Calculations on In3PO7 (space group R3m) with DFT-LDA yield a mean electron mass of 0.28 m_e.
Calculations on BeZn3TeS3 (space group R3m) with PBEsol+D3(BJ) yield a mean electron mass of 0.22 m_e.
With r²SCAN+rVV10, we obtain for Hf2TiS3Se3 (space group P3m1) a mean electron mass of 0.97 m_e.
With r²SCAN+D3(BJ)-ATM, we obtain for BaMgAu2V2O8 (space group P-3) a mean electron mass of 0.84 m_e.
With HLE16, we obtain for CdAl2Te4 (space group P-42m) a mean electron mass of 0.24 m_e.
With r2SCAN meta-GGA, we obtain for BaZrN2 (space group I-42d) a mean electron mass of 0.88 m_e.
With DFT-LDA, we obtain for Cs2SeI4 (space group I4/mmm) a mean electron mass of 0.41 m_e.
Calculations on Au2ZnSiSe2Te2 (space group C2) with PBEsol+D3 (remark: doubtful) yield a mean electron mass of 0.37 m_e.